Formula, Case, Theory, Remark, Result
monoclinic hafnium oxide, "Cu–C defect pair (Cu_i–C_O), charge -1, on the O site with 4 Hf at 2.14 to 2.25 Å, atom: Cu with 3 O at 1.90 to 2.44 Å, 1 C at 1.92 Å and 5 Hf at 2.57 to 2.81 Å, part of the defect", PBEsol ΔSCF on r2SCAN geometries, "such values missed their lab check, which had only other elements", Cu 2p XPS chemical shift vs. Cu on the Hf site (q = -3) 2.81 eV
cuprite (cuprous oxide), "H–Na defect pair (H_i–Na_Cu), charge +1, atom: Cu with 2 O at 1.98 to 1.99 Å and 2 Cu at 2.37 to 2.58 Å, 2.6 Å from the defect", r2SCAN ΔSCF, "such values missed their lab check, which had only other elements", "change in copper 2p binding energy from its perfect-crystal value 0.28 eV; Cu 2p BE shift due to initial-state effects, relative to the perfect lattice -0.17 eV; core-hole screening component of the copper 2p XPS chemical shift vs. the defect-free crystal 0.45 eV"